Computed values

Calculations on SiHMe3 adsorbed on bare GaN(10-10) (coverage 1.01 × 10¹⁴ cm⁻², molecular state) with r2SCAN+rVV10 (remark: at best metastable, as a reacted form is lower in r2SCAN+rVV10) yield a shortest H-Ga bond length between adsorbate and surface of 1.83 Å, a largest change in Si-H bond length on adsorption of 0.042 Å and a largest change in Si-C bond length on adsorption of -0.015 Å.